Computed values

compound; symmetry; system; theory; remark; density of electronic states g(E) within roughly 0.4 eV on either side of the Fermi level [states/eV per atom]
TaRuPd2; P4/mmm; Zr substituting for Ta, 1 in 8; DFT (r2SCAN); -; 0.660
Ag1 Cu3 Pt8; No. 115; -; DFT (r2SCAN); doubtful; 0.369
Au9 Mg2 Zn1; No. 123; neutral interstitial boron, supercell of 24 atoms; DFT (PBEsol); -; 0.287
CeSn3S8; Pm-3m; -; DFT (LDA); -; 0.913
Al1 C3 Hf2 Ta1; No. 160; neutral vacant hafnium site (site 2 of 2), supercell of 28 atoms; DFT (r2SCAN); -; 0.378
Al2 Ni2 Sc1; No. 129; -; DFT (r2SCAN); -; 0.627
Ge2 Sc7 Te2; No. 44; neutral interstitial germanium, supercell of 33 atoms; DFT (PBEsol); -; 0.952
Ba2Zn3In2; C2/m; neutral Zn vacancy (6-fold site), 28-atom cell; hybrid DFT (HSE06); -; 0.599